| crystal | system | method | remark | thermodynamic threshold (T = 0 K) [eV] |
|---|---|---|---|---|
| ion-pair production in the gas phase (e + WH₂Cl₃ → WHCl₃⁺ + H⁻ + e) | - | CCSD(T)//ωB97X-D3(BJ) | not checked against measurements; a structure keeps a stray imaginary mode | 9.71 |
| gas-phase dissociative electron attachment e⁻ + P(NMe2) → P⁻ + NMe2 | - | r2SCAN-D4//ωB97X-D3(BJ) | not checked against measurements | 1.90 |
| gas-phase dissociative ionization e⁻ + GaH3(py) → GaH3⁺ (as loosely held pieces) + pyridine + 2 e⁻ | py: pyridine | ωB97M-V//ωB97X-D3(BJ) | not checked against measurements | 11.16 |
| SiFI + F⁺ + 2e⁻ channel in the electron ionization of gas-phase SiF₂I | - | ωB97M-V//ωB97X-D3(BJ) | not checked against measurements | 21.94 |
| dipolar dissociation (DD) channel e⁻ + CH₂=CF → H⁻ + [C₂HF]⁺ + e⁻ (gas phase) | parent molecule: 1-fluorovinyl radical | CCSD(T)//ωB97X-D3(BJ) | not checked against measurements | 12.62 |
| the gas-phase ion-pair formation e⁻ + GeF2(OH) → GeF2⁺ + OH⁻ + e⁻ | - | ωB97M-V//ωB97X-D3(BJ) | not checked against measurements | 11.66 |
| gas-phase dissociative ionization e⁻ + InMe(CF3) → In(CF3)⁺ + CH3 + 2 e⁻ | - | B2GP-PLYP-D3(BJ)//ωB97X-D3(BJ) | not checked against measurements | 8.86 |
| dissociative electron attachment to gas-phase Pt(O₂CH)₂ forming O₂CH⁻ and Pt(O₂CH) | - | r2SCAN-D4//ωB97X-D3(BJ) | not checked against measurements | 1.47 |
| gas-phase ion-pair formation e⁻ + Si(CH2Ph)Cl3 → Si(CH2Ph)Cl2⁺ (rearranged) + Cl⁻ + e⁻ | - | PBE0-D3(BJ)//ωB97X-D3(BJ) | not checked against measurements | 7.89 |
| dissociative (e,2e) reaction of gas-phase HfCl₃(NiPr₂) leading to atomic Cl and rearranged HfCl₂(NiPr₂)⁺ | - | r2SCAN-D4//ωB97X-D3(BJ) | not checked against measurements | 11.48 |
| dissociative ionization of gaseous ScCl₃(OH₂) by electron impact to give ScCl₃ + H₂O⁺ + 2 e⁻ | - | PBE0-D3(BJ)//ωB97X-D3(BJ) | not checked against measurements | 13.60 |
| YH + H⁺ + 2e⁻ channel in the electron ionization of gas-phase YH₂ | - | B2GP-PLYP-D3(BJ)//ωB97X-D3(BJ) | not checked against measurements | 16.09 |